Calculated properties

Sn replacing Ga, with added H, close to the interface of the a-SiO₂/a-InGaZnO₄ heterostructure, model no. 2, 3.9 angstroms inside the InGaZnO₄ (amorphous) from interface 1; r²SCAN (remark: one site in one model; not checked against measurements); E_B, positive when bound, relative to interstitial H 5.0 Å deep in amorphous InGaZnO₄, E_F = E_VBM of amorphous InGaZnO₄: 0.07 eV; E_bind (> 0 if bound) relative to interstitial H 5.0 Å into amorphous InGaZnO₄, E_F at mid-gap (a-InGaZnO₄): 0.07 eV; H binding energy relative to interstitial H 5.0 Å into a-InGaZnO₄, positive if bound, E_F at the CBM of a-InGaZnO₄: 0.07 eV